{"compound": "tellurantimony (Sb2Te3)", "system": "substitutional oxygen impurity at the tellurium site (O_Te), on the 6c site with 3 Sb neighbours at a mean 3.00 Å", "method": "HSE", "distance from the O atom to its nearest neighbour, Sb (charge 0) [Å]": 2.01, "displacement of the O atom from the lattice site (charge 0) [Å]": 1.12}
{"compound": "pair of neutral Cl and Te atoms in vacuum", "system": "lowest electronic state found, classical scattering by the repulsive part of the potential, by centre-of-mass energy", "method": "scalar-relativistic ωB97M-V", "remark": "not checked against measurements", "momentum-transfer cross section (at 100 eV) [Å²]": 4.60, "momentum-transfer cross section (at 300 eV) [Å²]": 2.73, "momentum-transfer cross section (at 1000 eV) [Å²]": 1.38, "momentum-transfer cross section (at 3000 eV) [Å²]": 0.667}
{"compound": "Sb on Ge's site in free-standing monolayer GeSe (puckered)", "method": "rev-vdW-DF2", "remark": "such values missed their lab check", "transition level above valence band (+1/-1) [eV]": 0.73, "transition level below conduction band (+1/-1) [eV]": 0.46, "transition level relative to the vacuum level (+1/-1) [eV]": -3.99}
{"compound": "GaN", "system": "substitutional sodium impurity at the gallium site (Na_Ga), charge +1, spin 3/2, about C3v symmetry, nucleus: Ga with 4 N at 1.91 to 1.96 Å, 3.35 Å from the atom with the most spin, mean of 3 alike", "method": "HSE", "remark": "the isotropic part lacks core polarization", "principal ⁶⁹Ga hyperfine value (smallest in size) [MHz]": -12.5, "principal ⁶⁹Ga hyperfine value (middle in size) [MHz]": -13.4, "principal ⁶⁹Ga hyperfine value (largest in size) [MHz]": -13.7}
{"compound": "O adatom on a bare Au(111) slab", "system": "coverage 0.86 per nm²", "method": "r2SCAN+rVV10", "remark": "the real surface's reconstruction is left out", "net Bader charge on the adsorbate [e]": -0.82, "work function change on adsorption [eV]": 0.17, "magnitude of the adsorbate's Hirshfeld spin moment [μB]": 0.00}
{"compound": "amorphous Si3N4 surface with 4.3 NH2 and 4.3 NH groups per nm²", "system": "O atom (bonded to Ru) of intact adsorbed RuO4, coverage 0.86 per nm²", "method": "HSE06 ΔSCF on r2SCAN+rVV10 geometries", "remark": "its lab check passed, but had no case like this; one small patch, and a learned potential made the glass; the surface is metastable, as it has a lower form; a bond of the surface opens; less sure, as electrons probably drifted into a level that the hole pulls down; about the mean of a spin-split line", "core-level O 1s binding energy (from the vacuum level of the adsorbate-free surface, calibrated to one measured line) [eV]": 533.82}
{"compound": "reaction Ni(cyclo[C(CHCH3)CHCHCHCH])* → Ni* + cyclo[C(CHCH3)CHCHCHCH]* on Ni/Si-terminated NiSi(111)", "method": "r2SCAN+rVV10//rev-vdW-DF2", "remark": "the same calculation in rev-vdW-DF2 missed its lab check; the saddle has no imaginary mode on a rigid slab; the surface itself rearranges; the saddle is mainly another motion than the bond's breaking", "activation barrier from the adsorbed reactant [eV]": 1.02}
{"compound": "CuAl2", "space_group": "I4/mcm", "system": "off-center B on Al's site", "method": "PBEsol + defect scattering theory", "remark": "not checked against measurements", "residual resistivity in the dilute limit (averaged over directions) [μΩ cm per at.%]": 6.26}